Compound  Space group  System  Method  Remark  Result
rock-salt SrS  -  Cr_{Sr} defect  r2SCAN+rVV10 with HSE06 band edges  -  E(+/0) - E_VBM 1.67 eV; E_CBM - E(+/0) 1.78 eV; E(0/-) - E_VBM 2.77 eV; E_CBM - E(0/-) 0.68 eV
Cu2CdSiTe2S2  Fmm2  V_{Cd} defect  DD-RSH-CAM  -  E(0/-) - E_VBM 0.05 eV; E_CBM - E(0/-) 1.27 eV; E(-/2-) - E_VBM 0.21 eV; E_CBM - E(-/2-) 1.11 eV
massicot (PbO)  -  Tl_{Pb} defect  r2SCAN+rVV10 with HSE06 band edges  -  E(+/0) - E_VBM 0.84 eV; E_CBM - E(+/0) 2.11 eV; E(0/-) - E_VBM 0.94 eV; E_CBM - E(0/-) 2.01 eV
CuGa2AsTe2  I-4m2  Cu_{Ga} defect  r2SCAN+rVV10 with HSE06 band edges  further charges may be stable  E(0/-) - E_VBM 0.07 eV; E_CBM - E(0/-) 0.87 eV; E(-/2-) - E_VBM 0.34 eV; E_CBM - E(-/2-) 0.60 eV